DFT results

Within transition-state theory on HSE06-D3(BJ)//r2SCAN+rVV10, the reaction O-H* + Ru(EtCp)(dmpd) → O-Ru(EtCp)* + Hdmpd (Ru(EtCp)(dmpd) = (2,4-dimethylpentadienyl)(ethylcyclopentadienyl)ruthenium) on amorphous SiO2 with 4.1 OH per nm² (1.45 nm² cell, gas at 10 Pa) (remark: r2SCAN+rVV10 missed its lab check on sticking probabilities; an approximate top, which may be no true saddle; one patch of a glass that a learned potential made; the product can fall back, so it assumes a further step that takes 1 s; the slab has a lower form) is found to have a log10(net TOF / s⁻¹) at 150 °C, without competing reactions of -4.4, a log10(net TOF / s⁻¹) at 250 °C, without competing reactions of -2.2, a log10(net TOF / s⁻¹) at 350 °C, without competing reactions of -1.0 and a log10(net TOF / s⁻¹) at 450 °C, without competing reactions of -0.2.